Calculated properties

Formula; Symmetry; System; Functional; Result
BaPbTa2O6; P4/mmm; +2% biaxial strain in the (001) plane; MS2; computed band gap 0.00 eV
La4OsRhFe2Si8; Cm; -; PBEsol; density of states within about 0.4 eV of the Fermi level 0.547 states/eV per atom